Computed values

Q: What does ωB97M-V//r²SCAN+rVV10 give for the reaction OH* + AcOH → OAc* + H2O (AcOH = acetic acid) on methyl-functionalized amorphous SiO$_{2}$ (model of SiOCH) with 2.8 Si-CH$_{3}$/nm² and 1.4 OH/nm² (1.45 nm² cell) (remark: r2SCAN+rVV10 missed its lab check on barriers; one patch of a glass that a learned potential made; the slab may have a lower form)?
A: The apparent activation energy relative to the separated reactants is 0.10 eV.